Simulation summary

crystal & case & theory & remark & result \\
\hline
splitting of the Ge-Ge bond by aqueous F⁻ in the Ge(GeH3)3-GeH3 cluster representing germanium & direct reaction in 1 M etchant without forming an adduct, 3 extra explicit solvent waters & ωB97M-V/C-PCM//B3LYP-D4 & this method missed its lab check; the change with temperature is unreliable; ωB97M-V's barriers for Ge and SiGe are far above those from measured etch rates & base-10 logarithm of the per-bond Eyring rate in s⁻¹ at 80 °C and an etchant concentration of 1 mol L⁻¹ -13.0 \\
aqueous oxidation of the Si-H bond of Si(SiH3)(NH2)(OH)-H (a cluster model of silicon with nitrogen) by H2O2 & 3 extra explicit H2O, [etchant] = 1 M, multistep oxidation pathway & PBE0-D3(BJ)/SMD//B3LYP-D4 & this method missed its lab check; the change with temperature is unreliable; probably overstates the barrier, as another protonated group would leave first & base-10 logarithm of the per-bond Eyring rate in s⁻¹ at 80 °C and an etchant concentration of 1 mol L⁻¹ 2.7 \\
the aqueous cleavage of the Si-Si bond of Si(OH)3-SiH3 (a cluster model of silicon) by water & 1 further explicit water, in pure water, associative path & DLPNO-CCSD(T)/CBS//B3LYP-D4 plus ωB97M-V/SMD solvation & this method missed its lab check; the change with temperature is unreliable & log10 of the Eyring rate constant per bond (s⁻¹) in pure water at 80 °C -7.2; log10 of the Eyring rate constant per bond (s⁻¹) in pure water at 160 °C -4.7 \\
aqueous cleavage of the Zn-O bond of Zn(OH)(H2O)2-OZn(OH)(H2O)2 (a cluster model of an oxide of In, Ga, Zn or Sn, such as IGZO or ITO) by water (helped by NH3) & reactants plus 3 explicit H2O, etchant conc. 1 M, hydrolysis route & PBE0-D3(BJ)/SMD//B3LYP-D4 & this method missed its lab check; the change with temperature is unreliable; the metal has fewer neighbors than in many solids, so may react far more easily than its film; the metal may hold too few waters; ωB97M-V's barriers on metals are below measured ones; forms with a further bridge, which can be much lower, were left out & base-10 logarithm of the per-bond Eyring rate in s⁻¹ at 80 °C and an etchant concentration of 1 mol L⁻¹ 2.4 \\
aqueous reaction SiF3-NHSi(OH)3 + HF2⁻ (Si–N scission, SiN_x cluster model) & with 3 extra explicit water molecules and 1 M etchant, via an associative route & PBE0-D3(BJ)/SMD//B3LYP-D4 & this method missed its lab check; the change with temperature is unreliable; ωB97M-V's Si-N barriers are far below those from measured etch rates & base-10 logarithm of the per-bond Eyring rate in s⁻¹ at 80 °C and an etchant concentration of 1 mol L⁻¹ 9.0 \\
the aqueous cleavage of the Zr-N bond of Zr(OH)3-NH2 (a cluster model of the oxidised surface of a nitride of Zr) by OH⁻ & 3 further explicit waters, etchant at 1 mol/L, hydrolysis & PBE0-D3(BJ)/SMD//B3LYP-D4 & this method missed its lab check; the change with temperature is unreliable; the metal has fewer neighbors than in many solids, so may react far more easily than its film; the metal may hold too few waters; ωB97M-V's barriers on metals are below measured ones & base-10 logarithm of the per-bond Eyring rate in s⁻¹ at 80 °C and an etchant concentration of 1 mol L⁻¹ 7.3 \\
the aqueous oxidation of the Si-Si bond of Si(OSiH3)3-SiH3 (a cluster model of silicon under its native oxide) by H2O2 & 3 further explicit waters, etchant at 1 mol/L, one-step oxidation & r²SCAN-D4/SMD//B3LYP-D4 & this method missed its lab check; the change with temperature is unreliable & base-10 logarithm of the per-bond Eyring rate in s⁻¹ at 80 °C and an etchant concentration of 1 mol L⁻¹ 2.4 \\
aqueous reaction Si(NH2)2F-NHSiH3 + OH⁻ (Si–N scission, SiN_x cluster model) & with 3 extra explicit water molecules and 1 M etchant, via an associative route & PBE0-D3(BJ)/SMD//B3LYP-D4 & this method missed its lab check; the change with temperature is unreliable; ωB97M-V's Si-N barriers are far below those from measured etch rates & base-10 logarithm of the per-bond Eyring rate in s⁻¹ at 80 °C and an etchant concentration of 1 mol L⁻¹ 3.3 \\
Si-H oxidation in Si(GeH3)(SiH3)(OH)-H (SiGe model cluster) by CH3COOOH(aq) & 3 extra explicit H2O, [etchant] = 1 M, multistep oxidation pathway & PBE0-D3(BJ)/SMD//B3LYP-D4 & this method missed its lab check; the change with temperature is unreliable & base-10 logarithm of the per-bond Eyring rate in s⁻¹ at 80 °C and an etchant concentration of 1 mol L⁻¹ -1.4 \\
the aqueous oxidation of the Si-Ge bond of SiH2(GeH3)-GeH3 (a cluster model of SiGe) by H2O2 & 3 further explicit waters, etchant at 1 mol/L, multistep oxidation & r²SCAN-D4/SMD//B3LYP-D4 & this method missed its lab check; the change with temperature is unreliable; ωB97M-V's barriers for Ge and SiGe are far above those from measured etch rates & base-10 logarithm of the per-bond Eyring rate in s⁻¹ at 80 °C and an etchant concentration of 1 mol L⁻¹ -2.0 \\
aqueous etch step in which HF2⁻ breaks the Si-N bond of Si(OH)2-NH in silicon nitride modeled as the ring cluster Si(OH)2NH(SiH2NH)2 & with 3 extra explicit water molecules and 1 M etchant, via an associative route & r²SCAN-D4/SMD//B3LYP-D4 & this method missed its lab check; the change with temperature is unreliable; ωB97M-V's Si-N barriers are far below those from measured etch rates & base-10 logarithm of the per-bond Eyring rate in s⁻¹ at 80 °C and an etchant concentration of 1 mol L⁻¹ 3.6 \\
Si-O bond-breaking step for hydridosilsesquioxane (cluster model SiH(OSiH3)2-OSiH3) reacting with F⁻ in water & with 3 extra explicit water molecules and 1 M etchant, via an associative route & PBE0-D3(BJ)/SMD//B3LYP-D4 & this method missed its lab check; the change with temperature is unreliable & base-10 logarithm of the per-bond Eyring rate in s⁻¹ at 80 °C and an etchant concentration of 1 mol L⁻¹ 0.5 \\
Si-Ge bond breaking by OH⁻(aq) in SiGe modeled as a SiH(SiH3)2-GeH3 cluster & with 3 extra explicit water molecules and 1 M etchant, via an associative route & PBE0-D3(BJ)/SMD//B3LYP-D4 & this method missed its lab check; the change with temperature is unreliable; ωB97M-V's barriers for Ge and SiGe are far above those from measured etch rates & base-10 logarithm of the per-bond Eyring rate in s⁻¹ at 80 °C and an etchant concentration of 1 mol L⁻¹ 2.1 \\
aqueous oxidation of the Si-Si bond of SiH2(OH)-SiH2PH2 (a cluster model of phosphorus-doped silicon) by HO2⁻ & 3 extra explicit H2O, [etchant] = 1 M, multistep oxidation pathway & PBE0-D3(BJ)/SMD//B3LYP-D4 & this method missed its lab check; the change with temperature is unreliable & base-10 logarithm of the per-bond Eyring rate in s⁻¹ at 80 °C and an etchant concentration of 1 mol L⁻¹ 6.7 \\
aqueous Si-C bond breaking with water as the reactant (Si(OH)2F-CH2SiH3 cluster for SiC or SiCO) & associative pathway in pure water, 3 extra explicit H2O & PBE0-D3(BJ)/SMD//B3LYP-D4 & this method missed its lab check; the change with temperature is unreliable & log10 of the Eyring rate constant per bond (s⁻¹) in pure water at 80 °C -13.1; log10 of the Eyring rate constant per bond (s⁻¹) in pure water at 160 °C -10.0 \\
Zr–N bond scission by H3PO4(aq) in the Zr(OH)3-NH2 cluster model of an oxidized Zr nitride surface & 3 additional explicit water molecules, 1 M etchant, pathway in which the metal first binds the incoming group & PBE0-D3(BJ)/SMD//B3LYP-D4 & this method missed its lab check; the change with temperature is unreliable; the metal has fewer neighbors than in many solids, so may react far more easily than its film; the metal may hold too few waters; ωB97M-V's barriers on metals are below measured ones & base-10 logarithm of the per-bond Eyring rate in s⁻¹ at 80 °C and an etchant concentration of 1 mol L⁻¹ 6.2; base-10 logarithm of the per-bond Eyring rate in s⁻¹ at 160 °C and an etchant concentration of 1 mol L⁻¹ 7.2 \\